{"formula": "monoclinic hafnium dioxide", "case": "complex formed by a N interstitial and Sn replacing Hf, charge +3, C1 symmetry, local vibrational mode: the highest of 2", "xc": "DFT (r2SCAN)", "remark": "the structure may be metastable in r2SCAN", "proportion of the vibrational mode's kinetic energy localised on the nitrogen of the defect": 0.72, "fraction of the mode's kinetic energy on one O atom 1.39 Å from the defect N atom": 0.12, "KE(O)/KE(mode) for O at 1.43 Å from defect N (higher ratio of 2 such atoms)": 0.08, "mode kinetic energy fraction on O at 1.43 Å from the defect N atom (lower value of 2 such neighbors)": 0.07}
{"formula": "diamond cubic Si", "sg": "Fd-3m", "case": "C on Si's site next to interstitial C, charge 0, D2d symmetry, local vibrational mode: the highest of 3, mainly a stretch of C-C", "xc": "DFT (r2SCAN)", "remark": "the ground state's spin is unsure", "fractional contribution to the mode's kinetic energy from the defect's other carbon atom": 0.50, "proportion of the vibrational mode's kinetic energy carried by one atom of the defect's carbon pair": 0.50, "angle between ⟨100⟩ and the displacement of the other of the two C atoms in the defect [degrees]": 0}
{"formula": "4H-silicon carbide", "sg": "P6_3mc, no. 186", "case": "complex formed by a N interstitial and N replacing C, 4H polytype, charge 0, Cs symmetry, local vibrational mode: the 4th highest of 5, in a phonon gap", "xc": "DFT (r2SCAN)", "proportion of the vibrational mode's kinetic energy carried by one atom of the defect's nitrogen pair": 0.15, "fractional contribution to the mode's kinetic energy from the defect's other nitrogen atom": 0.14, "kinetic energy fraction of the mode localised on the largest contributor of the 3 Si neighbours at 1.71 Å from the defect N": 0.12, "mode KE fraction on one Si (1.69 Å from defect N)": 0.12, "kinetic energy fraction of the mode localized on the 2nd largest contributor of the 3 Si neighbors at 1.71 Å from the defect N": 0.09, "fraction of the mode's kinetic energy on a Si atom 1.71 Å from the defect's N atom (3rd largest fraction among 3 such atoms)": 0.09}
{"formula": "beta-silicon nitride", "case": "complex formed by C replacing N and B replacing Si, charge +1, C1 symmetry, local vibrational mode: the highest of 3", "xc": "DFT (r2SCAN)", "remark": "may lie within the host's longitudinal optical band", "proportion of the vibrational mode's kinetic energy localised on the boron of the defect": 0.46, "fraction of the mode's kinetic energy on one N atom 1.48 Å from the defect B atom": 0.21, "fraction of the mode's kinetic energy on one N atom 1.49 Å from the defect B atom": 0.05, "fraction of the mode's kinetic energy on one N atom 1.50 Å from the defect B atom": 0.04, "vibration angle of the defect's B atom with respect to the c-axis [degrees]": 78}